Calculations on UCrRbO₆ [P2₁/c, monoclinic] with r²SCAN+U yield a separation of the two highest valence bands in the VBM spin channel of 0.21 eV.
Calculations on Ca3CoN3 [P63/m] with DFT-r2SCAN yield a separation of the two highest valence bands in the VBM spin channel of 0.00 eV.
Calculations on AgHg(SO4)2 [C2/m] with DFT-r2SCAN yield a separation of the two highest valence bands in the VBM spin channel of 0.07 eV.
With r²SCAN+U, we obtain for CuNi₂P₂O₈ [P1̄, triclinic] a separation of the two highest valence bands in the VBM spin channel of 0.09 eV.
With r²SCAN+U, we obtain for NbCrPbO₆ [P3̄1c, trigonal] a separation of the two highest valence bands in the VBM spin channel of 0.00 eV.
Calculations on GdH2Br [R-3m] with r²SCAN+rVV10 yield a separation of the two highest valence bands in the VBM spin channel of 1.37 eV.
With r²SCAN+rVV10, we obtain for PbAgH₂Cl₈ [P1̄, triclinic] a separation of the two highest valence bands in the VBM spin channel of 0.00 eV.
With r²SCAN+U, we obtain for PbMnO3 [C2/c] a separation of the two highest valence bands in the VBM spin channel of 0.00 eV.
Calculations on TaRuRhO₆ [P4₂nm, tetragonal] with DFT-r2SCAN yield a separation of the two highest valence bands in the VBM spin channel of 0.00 eV.
Calculations on VCuS₂ [P6₃/mmc, hexagonal] with DFT-r2SCAN yield a separation of the two highest valence bands in the VBM spin channel of 0.00 eV.
With DFT-r2SCAN, we obtain for Cu₆Y₂Sr₂Ba₂O₁₃ [Fmm2, orthorhombic] a separation of the two highest valence bands in the VBM spin channel of 0.11 eV.
Calculations on Ni₂UO₁₀P₂ [C2/m, monoclinic] with r²SCAN+U yield a separation of the two highest valence bands in the VBM spin channel of 0.13 eV.
Calculations on NpRh₂Tl₂S₆ [C2/m, monoclinic] with DFT-r2SCAN yield a separation of the two highest valence bands in the VBM spin channel of 0.11 eV.
Calculations on Ba₂Mn₃Se₆O₁₈ [P2₁/c, monoclinic] with r²SCAN+U yield a separation of the two highest valence bands in the VBM spin channel of 0.00 eV.
With DFT-r2SCAN, we obtain for Fr3YbF6 [R-3m] a separation of the two highest valence bands in the VBM spin channel of 0.00 eV and an absolute energy difference between the majority- and minority-spin VBMs of 0.96 eV.
With DFT-r2SCAN, we obtain for CuZrTiO5 [P212121] a separation of the two highest valence bands in the VBM spin channel of 0.00 eV.
Calculations on Pu₂CuKTe₄ [Cmcm, orthorhombic] with r²SCAN+rVV10 yield a separation of the two highest valence bands in the VBM spin channel of 0.15 eV.
Calculations on NiCaH₃BP₂O₁₀ [C2/c, monoclinic] with r²SCAN+U yield a separation of the two highest valence bands in the VBM spin channel of 0.00 eV.
With r²SCAN+U, we obtain for Nb₂NiTe₂O₁₀ [P1̄, triclinic] a separation of the two highest valence bands in the VBM spin channel of 0.00 eV.
With r²SCAN+U, we obtain for PrCoIrO6 [P312] a separation of the two highest valence bands in the VBM spin channel of 0.07 eV.
With DFT-r2SCAN, we obtain for Ru₂HgO₆ [P3̄1m, trigonal] a separation of the two highest valence bands in the VBM spin channel of 0.20 eV.
With r²SCAN+rVV10, we obtain for KCmCl₄ [P1̄, triclinic] a separation of the two highest valence bands in the VBM spin channel of 0.00 eV.
Calculations on KUP₂O₈ [R3̄, rhombohedral] with r²SCAN+U yield a separation of the two highest valence bands in the VBM spin channel of 0.17 eV and an absolute energy difference between the majority- and minority-spin VBMs of 0.18 eV.
Calculations on CdMn2Cl6 [P-31m] with r²SCAN+U+rVV10 yield a separation of the two highest valence bands in the VBM spin channel of 0.00 eV.
With DFT-r2SCAN, we obtain for ReK₂F₆ [P3̄m1, trigonal] a separation of the two highest valence bands in the VBM spin channel of 0.00 eV.
With r²SCAN+rVV10, we obtain for Rb2PaSb2S6 [C2/m] a separation of the two highest valence bands in the VBM spin channel of 1.22 eV and an absolute energy difference between the majority- and minority-spin VBMs of 1.29 eV.
Calculations on K₂Fe₂O(C₂O₄)₂Cl₂·4H₂O [Fdd2, orthorhombic] with r²SCAN+U+rVV10 yield a separation of the two highest valence bands in the VBM spin channel of 0.00 eV.
Calculations on CdRuEuH₆ [F4̄3m, cubic] with DFT-r2SCAN yield a separation of the two highest valence bands in the VBM spin channel of 0.00 eV and an absolute energy difference between the majority- and minority-spin VBMs of 2.54 eV.
Calculations on BaGd2O4 [Pnma] with DFT-r2SCAN yield a separation of the two highest valence bands in the VBM spin channel of 0.00 eV.
Calculations on ZnGdTlS₃ [Cmcm, orthorhombic] with r²SCAN+rVV10 yield a separation of the two highest valence bands in the VBM spin channel of 0.45 eV.
With r²SCAN+rVV10, we obtain for PuNa₂Se₃ [C2/m, monoclinic] a separation of the two highest valence bands in the VBM spin channel of 0.03 eV.
Calculations on GdKTe₂ [R3̄m, rhombohedral] with r²SCAN+rVV10 yield a separation of the two highest valence bands in the VBM spin channel of 0.00 eV.